Calculated properties

RhCoNiAl in I4̄m2, neutral nickel antisite on the aluminum site, 32-atom cell by PBEsol (remark: doubtful) → net spin moment of the cell 18.42 μB
pyrite-type platinum dinitride, vanadium substitutional on platinum, 1 in 8 by r2SCAN+rVV10 (remark: doubtful: the moment doesn't fit the electron count, so bands are partly filled on this k-mesh) → net spin moment of the cell 1.296 μB, largest spin moment on one atom 1.548 μB
MgZn₂S₂Te in P3m1, neutral magnesium monovacancy, 54-atom cell by r2SCAN (remark: doubtful: the moment doesn't fit the electron count, so bands are partly filled on this k-mesh) → net spin moment of the cell 0.997 μB, largest spin moment on one atom 0.084 μB
CaMg₂MnSe₄ in Fmmm, neutral manganese monovacancy, 32-atom cell by PBEsol+U → net spin moment of the cell 3 μB, largest spin moment on one atom 4.544 μB
lithium antimony hexafluoride in R3̄, mercury substitutional on lithium, 1 in 4 by PBEsol (remark: doubtful) → net spin moment of the cell 0.406 μB, largest spin moment on one atom 0.159 μB
M'-yttrium orthotantalate in P2/c, ruthenium substitutional on tantalum, 1 in 4 by PBEsol+SOC → net spin moment of the cell 2.98 μB, largest spin moment on one atom 1.851 μB, largest orbital moment on one atom, in size 0.046 μB
CsNbP₂O₈ in C2/m, chlorine substitutional on oxygen (site 3 of 3), 1 in 24 by r2SCAN+rVV10 → net spin moment of the cell 1 μB, largest spin moment on one atom 0.499 μB
Zn₇Se₅Te₂ in R3m, neutral zinc monovacancy (site 7 of 7), 42-atom cell by vdW-DF-C09 (remark: doubtful) → net spin moment of the cell 0.496 μB, largest spin moment on one atom 0.110 μB
cubic barium zirconium oxide, chromium substitutional on zirconium, 25% Cr by PBEsol → net spin moment of the cell 2 μB, largest spin moment on one atom 1.734 μB
SrAgBiSe3 in P21/m, Sn substituting for Bi, 1 in 4 by AM05 (remark: doubtful) → net spin moment of the cell 0.004 μB, largest spin moment on one atom 0.001 μB
TiBr₂I in Ama2, neutral titanium antisite on the iodine site, 32-atom cell by r2SCAN+D3(BJ) (remark: doubtful) → net spin moment of the cell 5.356 μB
Ca₂RhIn₃ in R3̄m, titanium substitutional on calcium, 1 in 8 by HSE06 (remark: doubtful) → net spin moment of the cell 1.753 μB
CdI2-type nickel(IV) oxide, gallium substitutional on nickel, 1 in 9 by rVV10 → net spin moment of the cell 1 μB, largest spin moment on one atom 0.117 μB
HfFe2Ge in Fm-3m, neutral Hf vacancy, 32-atom cell by PBEsol (remark: doubtful: the moment doesn't fit the electron count, so bands are partly filled on this k-mesh) → net spin moment of the cell 3.774 μB, largest spin moment on one atom 0.608 μB
zinc-blende ZnS in F-43m, Mn substituting for Zn, 1 in 16 by PBEsol → net spin moment of the cell 5 μB, largest spin moment on one atom 4.088 μB
MgGeSn₂O₆ in R3, bismuth substitutional on tin (site 1 of 2), 1 in 8 by r2SCAN → net spin moment of the cell 1 μB, largest spin moment on one atom 0.110 μB